{"formula": "Ta5CoRu5Pt", "sg": "Imm2", "case": "shear strain of +2.25% between the [010] and [001] directions", "xc": "HSE06 hybrid DFT", "density of electronic states g(E) within roughly 0.4 eV on either side of the Fermi level [states/eV per atom]": 0.481}
{"formula": "zinc-blende BeSe", "sg": "F-43m", "case": "-2% biaxial strain in the (111) plane", "xc": "r2SCAN meta-GGA", "conduction-band effective mass [m_0]": 0.34}
{"formula": "Na6H4ClF", "sg": "C2/m", "xc": "r2SCAN+D3(BJ)", "remark": "without LO-TO splitting", "highest optical phonon frequency at Γ [cm⁻¹]": 915}
{"formula": "PuNi5", "sg": "P6/mmm", "case": "biaxially strained by +0.5% in the (0001) plane", "xc": "mBEEF", "net magnetic moment μ [μB per atom]": 0.97}